Computed values

α-cristobalite SiO2(101) with 4.9 F atoms per nm², ligand transfer F* + CH3COOH → CH3COO* + HF, which hands CH3COO to a top Si atom (originally bonded to 3 O and 1 F), 1.63 nm² slab cell | r²SCAN+rVV10 | ΔE_ZPE for the barrier measured from the adsorbed state -0.06 eV | change in zero-point energy from the separated reactants to the transition state -0.02 eV | ZPVE correction to the adsorption energy before reaction 0.04 eV | zero-point contribution to the reaction energy with reactants and products both at infinite separation -0.09 eV